| Compound | Space group | Functional | Formation enthalpy [eV atom⁻¹] |
|---|---|---|---|
| Ga3Al5As3Sb5 | No. 160 | DFT (PBEsol) | -0.19 |